First-principles data

Task: estimate the r²SCAN result for an O atom (of a hydroxyl; neighbours Zn at 1.98 Å (which has 4 O), Zn at 2.03 Å (4 O), In at 2.31 Å (4 O); H at 1.000 Å; 1.0 Å from the defect) at interstitial H (charge -1; as a hydroxyl; nearest metals Zn at 2.5 Å, Ga at 2.6 Å, Zn at 2.6 Å, Ga at 2.8 Å and In at 2.8 Å) in amorphous InGaZnO4 (cooled at 270 K/ps) (remark: such values missed their lab check; a learned potential made the glass; it may ionize in a larger cell; metals trap two of the electrons, and in HSE06 such forms are almost never as stable as charge +1).
Answer: C_Q (e²qQ/h) of ¹⁷O -3.94 MHz and asymmetry parameter η of the electric field gradient tensor 0.80